Computed values

r2SCAN predicts that N on O's site in HfZrO4 [P-1] (an ordered alloy, on the 2i site with 1 Hf + 2 Zr + 1 O neighbours at a mean 2.20 Å) has a nearest-neighbour distance d<sub>NN</sub> of N (neighbour: Hf), charge 0 of 2.11 Å and a Δr(N) from the lattice site, q = 0 of 0.04 Å.